crystal & symmetry & theory & result \\
\hline
Sc-Ta-Fe compound ScTa$_2$Fe$_3$ & P4/mmm & r²SCAN & absolute value of the spin moment μ$_S$ at the Fe site (SOC included) 1.37 μB \\
Ag-Zn-Sn compound Ag$_3$ZnSn & P2$_1$/m & r²SCAN & elastic stiffness constant C$_{44}$ 31.6 GPa; elastic stiffness constant C$_{55}$ 35.6 GPa; elastic stiffness constant C$_{66}$ 23.0 GPa; elastic stiffness constant C$_{15}$ -1.8 GPa; elastic stiffness constant C$_{25}$ -0.6 GPa; elastic stiffness constant C$_{35}$ 5.8 GPa \\
silver mercury tin bromide (Ag$_2$HgSnBr$_6$) & R3 & r2SCAN+rVV10 & volume per atom 29.0 Å3/atom \\
Sn$_3$Br$_5$F & C2/m & r2SCAN+rVV10 & number of electrons in occupied 5s states per Sn atom 1.9; DOS-weighted average of E − E$_{VBM}$ over occupied Sn 5s states -5.11 eV; number of electrons in occupied 5p states per Sn atom 1.1; DOS-weighted average of E − E$_{VBM}$ over occupied Sn 5p states -3.42 eV; number of electrons in occupied 4p states per Br atom 5.4; DOS-weighted average of E − E$_{VBM}$ over occupied Br 4p states -2.42 eV \\